1. monoclinic calcium magnesium silicide in P21/m, monoclinic: r2SCAN shifted to the HSE06 gap zero-frequency electronic refractive index 3.99, high-frequency relative permittivity 15.9, refractive index n (λ = 589 nm) 5.42, double refraction at long wavelengths 0.191, optical birefringence at 589 nm 0.966, direct optical absorption onset E_onset at 1 μm⁻¹ 1.05 eV
2. orthorhombic intermetallic SrPdZn2Al in Imm2, orthorhombic: r²SCAN B0 67 GPa
3. monoclinic sodium thallium copper chloride NaTlCuCl6 in C2, monoclinic: r2SCAN+U+rVV10 centre of gravity of the occupied Cl 3p states with respect to the top of the valence band -1.54 eV
4. cubic plutonium monoarsenide in Fm-3m, cubic: r2SCAN+rVV10 bandgap calculated with spin–orbit coupling (SOC) 0.00 eV